Mn3AlTe6 (space group P1), P substituting for Te (next to 5 Mn), 1 in 18 by HSE03 => total magnetization of the cell 35.03 μ_B, largest local spin magnetic moment μ_spin 4.247 μ_B
PtSe4Zr (space group C2/m), free-standing 2D crystal, 1 layer thick by HSE06+D3 => mean nearest-neighbour distance 2.564 Å, vertical distance between the top and bottom atoms 3.384 Å, unit-cell parameter a 3.728 Å, b lattice parameter 12.39 Å
AgAl8CuRh2 (space group P-1), neutral Cu antisite on the Al site (site 2 of 4), 24-atom simulation cell, with respect to the elemental phases by HSE06 (remark: doubtful: it includes the strain energy of another functional's geometry) => defect formation enthalpy ΔH_f -0.36 eV
Fr2Ga3 (space group Fmmm), Zn substitutional on Ga (5-fold site), substituted fraction x = 1/18 by r²SCAN => substitution energy E_sub 0.36 eV